Simulation summary

Calculations on the Al$_{2}$Cu(010) surface (P2$_{1}$/m) (5.6 Å film) with hybrid DFT (HSE06) (remark: doubtful: it includes the strain energy of another functional's geometry) yield a surface energy per unit area of 1.02 J m-2. With MACE-MPA-0 (machine-learned potential), we obtain for the Mn$_{3}$Fe$_{2}$Co$_{2}$(11$\bar{2}$0) surface (R$\bar{3}$m) (4.8 Å film) a surface energy per unit area of 2.61 J m-2. Calculations on stannite CuMn$_{2}$InSe$_{4}$ with DFT-PBEsol yield a highest spin magnetic moment among all atomic sites of 4.000 μB. With hybrid DFT (HSE06), we obtain for LiLaSn$_{2}$ (Cmcm) a near-Fermi-level density of states (DOS, window half-width ≈ 0.2 eV) of 0.240 states/eV per atom.